dolomite CaMgC$_{2}$O$_{6}$ in R-3, No. 148, ε = +1.5% along [0001], all other strain components zero by HSE → calculated smallest valence-to-conduction band gap at the same k-point 7.610 eV
AlBN$_{2}$ in Cm, No. 8, +0.5% isotropic strain within the (010) plane by LDA → calculated smallest valence-to-conduction band gap at the same k-point 2.947 eV
Rb$_{2}$LiYI$_{6}$ in Fm-3m, No. 225 by r²SCAN → calculated smallest valence-to-conduction band gap at the same k-point 3.429 eV
BaSr$_{3}$Hf$_{4}$O$_{12}$ in P4/mmm, No. 123 by MVS → calculated smallest valence-to-conduction band gap at the same k-point 4.865 eV